First-principles data

| compound | case | functional | remark | result |
|---|---|---|---|---|
| bare silicon (001) surface with a 2×1 reconstruction | band of the antisymmetric Ge-H stretch of GeH2 bonded to Ge (one mode per cell) at the reacting site after the step Ge2H6(g) → Ge2H5* + H* (at neighbouring atoms of two dimers in one row (bare Si and bare Si)), 2.4 nm² cell | r2SCAN+rVV10 | the product may have lower forms | mean length of the stretching bonds 1.526 Å; Cartesian force constant between the bond's two atoms (along the bond) 16.4 eV/Å² |
| bare AlN(10-10) | band of the antisymmetric C-H stretch of CH3 bonded to Si (the lower in wavenumber of 2 such; 2 modes per cell) at the reacting site after the step SiMe3(NMe2) → SiMe3* + NMe2*, 0.9 nm² cell | r2SCAN+rVV10 | the product may have lower forms | mean length of the stretching bonds 1.094 Å; Cartesian force constant between the bond's two atoms (along the bond) 30.0 eV/Å² |
| hydrogen-terminated germanium (100)-(2×1) with one hydrogen atom at each end of every dimer | band of the C-H stretch of CH3 bonded to N (the lower in wavenumber of 2 such; 2 modes per cell) at the reacting site after the step Ge-H* + SiMe3(NMe2) → Ge-NMe2* + SiHMe3, 1.3 nm² cell | rev-vdW-DF2 | the product may have lower forms | mean length of the stretching bonds 1.113 Å |
| β-Si3N4(0001) with surface densities of 6.0 nm⁻² for NH2 and 6.0 nm⁻² for NH | band of the C-H stretch of CH3 bonded to N (mixed with the symmetric C-H stretch of CH3 bonded to N; the 3rd highest in wavenumber of 3 such; 2 modes per cell) at the reacting site after the step N-H* + Hf(NMe2)4 → N-Hf(NMe2)3* + HNMe2, 1.5 nm² cell | r2SCAN+rVV10 | the product may have lower forms | mean length of the stretching bonds 1.107 Å; Cartesian force constant between the bond's two atoms (along the bond) 25.7 eV/Å²; share of the named motion in the band 77 % |
| α-cristobalite SiO2(101) with 4.9 single silanols per nm² | band of the O-H stretch of weakly hydrogen-bonded OH bonded to Hf and Si (one mode per cell) at the reacting site after the step Hf-O-H* + HfCl4 → Hf-O-HfCl3* + HCl (earlier: HfCl4 binds at O-H and loses Cl as HCl, then H2O replaces the grafted group's Cl with OH, releasing HCl (three times)), 1.6 nm² cell | rev-vdW-DF2 | the product may have lower forms | mean length of the stretching bonds 0.990 Å |
| hydroxylated MgO(111), with 13.1 bridging OH per nm² | band of the symmetric Si-C stretch of CH3 bonded to Si (one mode per cell) at the reacting site after the step O-H* + SiMe3(NMe2) → O-SiMe3* + HNMe2, 0.9 nm² cell | r2SCAN+rVV10 | the product may have lower forms | mean length of the stretching bonds 1.890 Å; Cartesian force constant between the bond's two atoms (along the bond) 13.3 eV/Å² |
| clean Si0.25Ge0.75(001)-2×1 | band of the antisymmetric Si-H stretch of SiH3 bonded to Si (one mode per cell) at the reacting site after the step SiH4(g) → SiH3* + H* (at the two atoms of one dimer (bare Si and bare Si)), 2.5 nm² cell | r2SCAN+rVV10 | the product may have lower forms | mean length of the stretching bonds 1.486 Å; Cartesian force constant between the bond's two atoms (along the bond) 16.6 eV/Å² |
| hydroxylated α-Al2O3(0001) surface with 15.3 bridging OH groups per nm² | band of the O-H stretch of hydrogen-bonded OH bonded to two Al (2 modes per cell) at the reacting site before the step O-H* + MoCl5 → O-MoCl4* + HCl, 1.4 nm² cell | r2SCAN+rVV10 | - | mean length of the stretching bonds 0.973 Å; Cartesian force constant between the bond's two atoms (along the bond) 43.7 eV/Å²; hydrogen-bond length from H to O 2.08 Å |
| hydroxylated monoclinic HfO2(-111), with 2.3 terminal OH and 2.3 bridging OH per nm² | band of the O-H stretch of hydrogen-bonded OH bonded to two Hf (the 3rd highest in wavenumber of 3 such; one mode per cell) at the reacting site after the step (O)2HfCl2* + H2O → (O)2HfCl(OH)* + HCl (earlier: HfCl4 binds at O-H and loses Cl as HCl, then the grafted group loses Cl as HCl to another O-H), 1.3 nm² cell | r2SCAN+rVV10 | the product may have lower forms | mean length of the stretching bonds 0.997 Å; Cartesian force constant between the bond's two atoms (along the bond) 34.1 eV/Å²; hydrogen-bond length from H to O 1.73 Å |
| bare GaAs(110) | band of the Ga-Cl stretch of Cl bonded to Ga (one mode per cell) at the reacting site after the step HfCl4 → HfCl3* + Cl*, 1.4 nm² cell | PBEsol | the product may have lower forms | mean length of the stretching bonds 2.194 Å |